At the PBEsol level, an orthorhombic Ba₂HfOS₃(010) slab (Immm, #71) (10.0 Å film) shows a specific surface energy of 0.6 J m-2.
At the PBEsol level, the (010) surface of Fe2Nb2O7 (C2/m) (8.1 Å film) shows a specific surface energy of 0.4 J m-2.
According to PET-OMat-S (machine-learned potential), a tetragonal Tl₂SeBr₆(101) slab (I4/m, #87) (17.7 Å film) has a specific surface energy of 0.0 J m-2.
At the r2SCAN level, a tetragonal YCu₄As₂(100) slab (P4₂/mnm, #136) (7.3 Å film) shows a specific surface energy of 1.1 J m-2.
According to optB86b-vdW, a cubic MgLaAgIn(110) slab (F4̄3m, #216) (7.7 Å film) (remark: doubtful: it includes the strain energy of another functional's geometry) has a specific surface energy of 1.0 J m-2.
According to PBEsol, a monoclinic Tl₂TiCl₂Br₄(001) slab (C2/m, #12) (11.7 Å film) has a specific surface energy of 0.1 J m-2.
At the HSE06 level, a monoclinic ordered Ga₀.₂Al₀.₈As₀.₄Sb₀.₆(010) slab (Cm, #8) (4.2 Å film) shows a specific surface energy of 0.5 J m-2.
At the PET-OMat-S (machine-learned potential) level, a tetragonal FePtNi₂(100) slab (I4/mmm, #139) (7.3 Å film) shows a specific surface energy of 2.2 J m-2.
At the PBEsol level, the (010) surface of MgCd3S3Se (Cm) (4.1 Å film) shows a specific surface energy of 0.4 J m-2.
According to PBEsol, a tetragonal TiVAs(100) slab (P4/nmm, #129) (8.9 Å film) has a specific surface energy of 2.2 J m-2.
At the HSE12s level, a trigonal La₃Te₂S(112̄0) slab (P3̄m1, #164) (8.6 Å film) (remark: doubtful: it includes the strain energy of another functional's geometry) shows a specific surface energy of 0.8 J m-2.
At the HSEsol level, a hexagonal Y₃CuGa₂Al₃(101̄0) slab (P6̄2m, #189) (12.0 Å film) (remark: doubtful: it includes the strain energy of another functional's geometry) shows a specific surface energy of 1.5 J m-2.
At the r2SCAN level, a rhombohedral Fe₂Co₃(0001) slab (R3̄m, #166) (10.1 Å film) (remark: not the ground state; doubtful: it includes the strain energy of another functional's geometry) shows a specific surface energy of 2.5 J m-2.
According to MACE-MPA-0 (machine-learned potential), an orthorhombic K₂Pd₃Te₄(001) slab (Fmmm, #69) (13.5 Å film) has a specific surface energy of 0.1 J m-2.
According to r2SCAN, a tetragonal BaAg₂BSe₄(100) slab (I4̄2m, #121) (10.2 Å film) has a specific surface energy of 0.4 J m-2.
At the HSE06 level, an orthorhombic ScPdGa(001) slab (Pnma, #62) (11.2 Å film) (remark: doubtful: it includes the strain energy of another functional's geometry) shows a specific surface energy of 1.9 J m-2.